First-principles data

Crystal, Symmetry, Case, Method, Remark, Result
Pt1 Si1, "Pnma, #62", "suspended (010)-oriented film, 0.54 nm in thickness,, 3 atomic layers, 300 K, current along [100]", PBEsol + non-self-consistent spin-orbit coupling on rescaled r2SCAN geometries, not checked against measurements, width-normalised ballistic conductance for a chemical potential shift of -0.2 eV 4.20 G₀/nm; width-normalised ballistic conductance for a chemical potential shift of -0.1 eV 4.44 G₀/nm; width-normalised ballistic conductance for a chemical potential shift of +0.1 eV 3.46 G₀/nm; width-normalised ballistic conductance for a chemical potential shift of +0.2 eV 3.61 G₀/nm
CdI2-type HfS₂, -, "B in an interstitial position (Bᵢ), with the pure elements as reservoirs", rev-vdW-DF2 with HSE06 band edges, a lower state may be missing; the guest may have taken a host atom's site; not converged with the cell's size; not checked against measurements, defect formation energy E^f for a mid-gap Fermi level 1.15 eV; thermodynamically stable charge state at E_F = E_VBM + E_g/2 3 e
abstraction HfI₄(g) + H(g) → HfI₃(g) + HI(g), -, -, PBE0-D3(BJ)//ωB97X-D3(BJ), the same calculation in ωB97M-V missed its lab check on transition metals' reaction enthalpies; strong spin-orbit coupling is left out, enthalpy of reaction at 298 K 60.1 kJ/mol
Cd-doped monoclinic Hf₀.₅Zr₀.₅O₂ (P21/c) with Cd on 6.25% of cation sites and charge-compensating vacancies on 3.12% of O sites, -, "stress-free, one quasi-random Hf15Zr15Cd2O62 cell", DFT (LDA), -, "one third of the trace of the static dielectric tensor at fixed strain 18.0; lowest principal low-frequency permittivity at constant strain, electronic plus ionic 15.1; intermediate principal low-frequency dielectric constant at constant strain, ionic plus electronic 18.9; largest principal low-frequency dielectric constant, clamped (fixed strain) 20.0"
quartz (SiO₂), "P3₂21, #154", "Ge–B defect pair (Ge_Si–B_Si), charge -1, atom: O with 1 B at 1.49 Å and 1 Ge at 1.71 Å, 1.5 Å from the defect", PBEsol ΔSCF on r2SCAN geometries, such values missed their lab check, "E_B(O 1s) − E_B(O 1s, perfect crystal) -2.05 eV"
monoclinic HfO₂, "P2₁/c, #14", "Cu in an interstitial position (Cuᵢ), in the lowest form on its migration path", DFT-r2SCAN, a rival form or path lies close; the supercell may bias an open shell's anisotropy; not checked against measurements, "lowest diagonal component of the elastic dipole tensor in its principal axes, for charge state +2 and a Fermi level at the valence band edge (positive if it swells the crystal) 1.9 eV; median eigenvalue of P_ij for q = +2 and E_F = E_v (positive = lattice expansion) 9.4 eV; maximum principal elastic dipole, charge +2, E_F − E_VBM = 0 (positive for expansion) 13.5 eV"
asymmetric 52.2° grain boundary (5 -11 3)/(-5 -9 7) (Σ31) in fcc Cu, -, -, RPBE, not checked against measurements, E_GB 0.64 J/m²
Ru(0001)-(2×2) with 0.25 ML of O in hcp sites, -, "surface O atom (bonded to Ru, and to C of the adsorbate; 1.0 Å above the adsorbate-free surface's top heavy atom) beside intact adsorbed 1,3-dimethylimidazol-2-ylidene, coverage 0.99 per nm²", RPBE ΔSCF on r2SCAN+rVV10 geometries, "its lab check passed, but had no case like this; a bond of the surface opens", O 1s core-level binding energy relative to E_F (calibrated against one experimental peak) 531.47 eV
"surface-bound Al(CH₃CH(CH₂)CH₃)I2 on Al₃Ti (110), Al-terminated", -, -, RPBE//rev-vdW-DF2, "the same calculation in rev-vdW-DF2 missed its lab check; an adsorbate has partly split; some starts fell apart, so it may be short-lived", "E_ads (negative if bound) -0.84 eV; formation energy taking Al(s), CH₄(g), HI(g) and H₂(g) as the reference states 0.40 eV"
the gas-phase dissociative electron attachment e⁻ + InF2I → InF2⁻ + I, -, -, ωB97M-V//ωB97X-D3(BJ), not checked against measurements, thermochemical reaction threshold ΔE(0 K) -0.64 eV
C54 TiSi2(001) / fcc Rh(111) junction, -, "listed from the bottom up, matched at 1:3 surface cells, strained by up to 1.3%, close-packed rows parallel, with a the shortest axis and c the longest", RPBE, the same calculation in r2SCAN missed its lab check; an idealized interface, work of adhesion (W_adh) between the lower TiSi₂ slab and the upper rhodium slab 4.32 J/m²
interstitial H near the interface of SiO2 on Si(001) under 1.5% biaxial tension, -, "0.4 Å into the amorphous SiO2 from interface 1, bonded to 1 Si at charge +1, bonded to 1 H at charge -1", HISS, one site in one model; shallow levels aren't counted; includes a wider rearrangement of the stack, stable charge state throughout the Si band gap 1 e
"Al-terminated θ-CuAl2(110) with a flat, clean surface", -, "cut with its top layer 0.77 Å above the next (Cu) layer, primitive surface cell", PBEsol + Boltzmann transport, the same calculation in r2SCAN missed its lab check on pure metals, "1 - p (0 for a specular surface) 0.242; direction-averaged (ρ − ρ_bulk)·d per surface of a thick film 3.02 μΩ cm nm; surface-scattering contribution to the resistivity–thickness product per surface, thick-film limit, current along [001] 2.04 μΩ cm nm; surface-scattering contribution to the resistivity–thickness product per surface, thick-film limit, current along [11̄0] 4.00 μΩ cm nm; complement of the specularity parameter, 1 - p, before structural relaxation (0 for specular scattering) 0.337; dρ/d(1/t) per surface in the thick-film limit for specularity parameter p = 0 12.49 μΩ cm nm"
"aq. HO₂⁻ oxidation of GeH₂(SiH₃)-SiH₃ (Ge-Si bond, cluster model for SiGe)", -, "2 further explicit waters, etchant at 1 mol/L, multistep oxidation", ωB97M-V/SMD//B3LYP-D4, this method missed its lab check, "Gibbs free energy of association of the separated reactants into the reactant complex at 25 °C 29.7 kJ/mol; free energy of the intermediate before bond cleavage with respect to the isolated reactants at 25 °C 16.6 kJ/mol; Gibbs energy of the second transition state relative to the separated reactants (Ge-O forms, Ge-Si breaks and O-O breaks, 25 °C) 48.9 kJ/mol; Gibbs free energy change from the separated reactants to the product complex at 25 °C -411.6 kJ/mol"
Mo, Im-3m, Pt on Mo's site at the coherent twin boundary on (112), DFT-r2SCAN, -, "Bader charge of Pt at the site nearest the fault plane -1.35 e; d_NN(Pt), site closest to fault plane 2.758 Å; Bader charge on Pt in the bulk-like region far from the fault -1.36 e; nearest-neighbor distance of Pt far from the fault 2.784 Å; relaxation volume far from the fault -0.3 Å3"
gas-phase dissociative ionization e⁻ + Pd(allyl)(OH) → Pd(OH) + allyl⁺ + 2 e⁻, -, -, B2GP-PLYP-D3(BJ)//ωB97X-D3(BJ), not checked against measurements, thermochemical reaction threshold ΔE(0 K) 11.05 eV
Co at the coincidence interface of Rh(111) with cubic (3C) SiC(111) terminated by Si, -, "most stable site, one solute atom per 0.75 nm², matched at 4:3 surface cells, rotated by 30°, SiC strained by 0.7% and 0.7%", DFT-r2SCAN, "an idealized interface, with no sites tried inside the SiC", shortest Co-Rh distance from the solute 2.62 Å; shortest Co-C distance from the solute 2.73 Å; shortest Co-Si distance from the solute 2.84 Å; Bader partial charge of the Co impurity atom 0.49 e; Hirshfeld-projected local moment on the Co impurity atom 2.09 μ_B; volume of the Voronoi polyhedron around the Co solute 13.9 Å3
CH₂C adsorbate on Ir(111), -, -, RPBE//rev-vdW-DF2, the same calculation in rev-vdW-DF2 missed its lab check, formation energy referenced to gas-phase CH₄ and H₂ 2.09 eV
NH₃-promoted Si–N hydrolysis of the silicon nitride model cluster SiF₃-NHSiH₃ in water, -, "3 further explicit waters, etchant at 1 mol/L, associative path", PBE0-D3(BJ)/SMD//B3LYP-D4, this method missed its lab check; ωB97M-V's Si-N barriers are far below those from measured etch rates, maximum Gibbs energy rise from the reactants or any minimum to a later transition state at 25 °C 28.3 kJ/mol; log10 of the Eyring rate constant per bond (s⁻¹) at 25 °C and 1 M etchant 7.8
antimony-doped wurtzite GaN (25% of cation sites), -, "stress-free, one quasi-random Ga36Sb12N48 cell, lowest unconstrained path found for polarization reversal in 48 formula units", HSE06 on r2SCAN+rVV10 geometries, not checked against measurements; the saddle is unconfirmed, activation barrier for ferroelectric switching 41.6 meV per formula unit
gas-phase conversion of SiCl₄ to Si₂Cl₆ via silylation by SiHCl₃ with release of HCl, -, -, ωB97X-D3(BJ), -, entropy change from separated reactants to the transition state on the singlet potential energy surface at 298 K and 1 bar -154.8 J/(mol K); ZPE(TS) − ΣZPE(isolated reactants) for the singlet path -6.5 kJ/mol
sodium–hafnium neutral-atom pair in isolation, -, "lowest electronic state found, relative to the separate atoms", scalar-relativistic Hartree-Fock, "not checked against measurements; lacks spin-orbit coupling, which matters here", interaction energy ΔE_int at 0.9 Å 141.7 eV; interaction energy ΔE_int at 1 Å 94.53 eV; interaction energy ΔE_int at 1.1 Å 64.19 eV; interaction energy ΔE_int at 1.2 Å 44.04 eV; interaction energy ΔE_int at 1.3 Å 30.49 eV; interaction energy ΔE_int at 1.4 Å 21.23 eV
amorphous InGaZnO₄, -, "Ga atom (with a share of the trapped electrons; neighbours O at 1.84, 1.91 and 1.91 Å; nearest metal In at 2.64 Å; 1.71 Å from the defect) at an O vacancy holding one H (charge -1; as H on metal; the missing O was bonded to 1 In, 1 Ga and 1 Zn; nearest metals In at 1.6 Å, Ga at 1.7 Å, Zn at 2.5 Å, Zn at 2.7 Å and Ga at 3.7 Å)", DFT-r2SCAN, "a learned potential made the glass; metals trap two of the electrons, and in HSE06 such forms are almost never as stable as charge +1", change in s-orbital occupation in the atomic sphere relative to the same atom in the defect-free structure 0.07
"AlN(0001), with NH2 on three in four of the top Al atoms and NH3 on the rest", -, "MoF6 adsorbed, 1.00 nm² cell", rev-vdW-DF2//r2SCAN+rVV10, not checked against measurements; includes a surface proton's move; the polar slab has an unscreened field, "adsorption energy for molecular (undissociated) adsorption, negative if favorable -1.18 eV"